When the (110) surface of RuPt4 in I4/mmm (7.8 Å film) is calculated with DFT (PBEsol), the work function φ is 5.61 eV.
We ran PBE+D3(BJ) on a neutral Sn antisite on the Te site (Sn_Te) (next to 3 Sn) in S2 Sn1 Te2 Zr1 in #156 (24-atom supercell, elemental reference states) and found that its formation energy E_f is 0.03 eV.
We ran DFT (PBEsol) on the N1 Ta1(10-11) surface in #189 (film 7.3 angstroms in thickness) and found that its average nearest-neighbor distance is 2.034 Å, its film thickness (nucleus to nucleus) is 6.578 Å and its closest atom–atom distance is 1.978 Å.
When a neutral missing vanadium atom (Va_V) in alpha-Sr2VO4 in #139 (35-atom supercell) is calculated with DFT (PBEsol), the mean outward NN displacement Δr around the defect is 0.155 Å and the max. displacement of host atoms is 0.330 Å.
When Ag substituting for Na (Ag_Na) in Be2 Na2 O3 in #14 (on 1 of 8 sublattice sites) is calculated with MACE-MPA-0 (machine-learned potential), the ΔE_sub is 2.90 eV.
We ran RPBE on Ir1 Li1 in #187 and found that its theoretical electronic band gap is 0.00 eV.
When the ordered Ga0.5Al0.5As(1 0 0) surface in #5 (film 8.1 angstroms in thickness) is calculated with DFT (PBE), the average nearest-neighbor distance is 2.467 Å, the film thickness (nucleus to nucleus) is 6.623 Å and the closest atom–atom distance is 2.448 Å.
We ran DFT (PBE) on Cs substituting for Ba in Ba2YCu3O8 in P4/mmm (1 in 4) and found that its ΔE_sub is 5.29 eV.
When a (001) surface slab of In (approx. thickness 13 Å, Al instead of the outermost In) is calculated with DFT (PBE), the work function φ is 3.96 eV.
As measured, AlN (P63mc) has a band gap of 6.2 eV (2H, direct). We ran HSE06@PBE on wurtzite AlN in #186 and found that its theoretical electronic band gap is 5.60 eV.
When ordered Sn0.25Ge0.5Si0.25O2 in #47 is calculated with DFT (PBE), the density is 5.759 g/cm^3, the average nearest-neighbor distance is 1.889 Å, the lattice constant a is 2.941 Å, the lattice constant b is 6.413 Å, the c lattice constant is 6.421 Å and the average nearest-neighbor distance around Ge (CN = 6) is 1.930 Å.
When ordered Mg0.25Zn0.25Cd0.5O in #38 is calculated with DFT (r2SCAN), the effective mass of electrons is 0.20 m_0.